DFT results

According to r2SCAN+rVV10, the reaction Si-O + HBr → Si-Br + H-O of one molecule with one Si-O bond in FSG dielectric (SiOF) with [F] = 7 at.% (Si36F8O68) (at one 1.62 Å bond picked as typical, with the attacked Si bonded to 4 O, and the leaving O to 2 Si at an angle of 142° to the bond, in the product) (remark: the glass is a bond-switching model) has a distance from the attacked Si to the leaving O of 3.24 Å, a distance from the attacked Si to the molecule's Br of 2.19 Å, a distance from the molecule's Br to the transferred H of 2.67 Å and a distance from the leaving O to the transferred H of 0.96 Å.
At the r2SCAN+rVV10 level, the reaction Si-O + HCl → Si-Cl + H-O of one molecule with one Si-O bond in amorphous SiOCN network in which 11% of the atoms are hydrogen (simulation cell Si40O40N18C10H14) (at one 1.6 Å bond picked as typical, with the attacked Si bonded to 4 O, and the leaving O to 2 Si at an angle of 142° to the bond, in the product) (remark: the glass is a bond-switching model; the attacked bond doesn't fully break) shows a distance from the attacked Si to the leaving O of 1.80 Å, a distance from the attacked Si to the molecule's Cl of 2.24 Å, a distance from the molecule's Cl to the transferred H of 2.50 Å and a distance from the leaving O to the transferred H of 1.03 Å.